Computed values

We ran DFT (r2SCAN) on Ge2SiC (Pmn21) and found that its average DOS within approximately ±0.4 eV of the Fermi level is 0.231 states/eV per atom.

We ran DFT (r2SCAN) on a film, in (110) orientation, of PtSnTe4 (~11 Å thick ({100} of the parent cubic lattice)) and found that its electron affinity is 4.80 eV.

We ran DFT-PBE on Mo substituting for Ta in Ta (Im-3m) (1 in 32) and found that its average DOS within approximately ±0.4 eV of the Fermi level is 1.248 states/eV per atom.

We ran MS2 on CaCdAsI (Pmm2) and found that its V/N is 38.3 Å³/atom.

We ran LDA (VWN) on SiTi(100) surface (Cmmm) (7.3 Å slab) and found that its average DOS within approximately ±0.2 eV of the Fermi level is 0.749 states/eV per atom.

When the (11-20) surface of ZnSiN2 (P3m1) (4.6 Å film) is calculated with HSE06@PBE, the theoretical band-gap energy is 2.51 eV.

We ran PET-OMat-S (machine-learned potential) on Ge3Si4Sn (Fmm2) and found that its V/N is 23.2 Å³/atom.

When O6Sr2TiZr(100) surface (I4/m) (5.6 Å slab) is calculated with DFT-PBE, the electron affinity is 1.78 eV.

We ran r2SCAN+D3(BJ)+SOC on neutral H in an interstitial position (H_i) in As3In4Sb (Cm) (relative to the pure elements, supercell of 32 atoms) (remark: doubtful: it includes the strain energy of another functional's geometry) and found that its formation enthalpy is 1.38 eV.

When AsCo2SbTi2 (P-4m2) is calculated with MACE-MPA-0+D3(BJ) (machine-learned potential), the excess enthalpy over a mechanical mixture of F-43m TiCoSb and F-43m TiCoAs is 11.90 meV per atom.

When Ba4F4ICl3 (I4mm) is calculated with SevenNet-l3i5 (machine-learned potential), the formation energy per atom is -3.21 eV per atom.

We ran GFN1-xTB (tight binding) on a neutral single vacancy (V_Cu) in Cu (relative to the pure elements, supercell of 27 atoms) and found that its formation enthalpy is 0.19 eV. Experimentally, Cu (Fm-3m) has a vacancy formation energy of 1.31 eV (monovacancy formation enthalpy, two-state trapping model fit, positron annihilation Doppler broadening).

We ran DFT (r2SCAN) on a neutral missing Si atom (V_Si) (next to 3 Ge, 5 Mo and 2 Si) in GeMo3Si5 (Fmm2) (relative to the pure elements, supercell of 27 atoms) and found that its formation enthalpy is 2.68 eV.

We ran HSEsol on Al4As3P (Pm) and found that its theoretical band-gap energy is 2.33 eV.

We ran DFT (r2SCAN) on delafossite CoO2Pd and found that its formation energy per atom is -1.08 eV per atom.

When As substituting for Se (site 3 of 3) in a sheet of In2Ga2Se3Te (16.7% As) is calculated with DFT-PBE (remark: doubtful), the work function φ is 5.19 eV.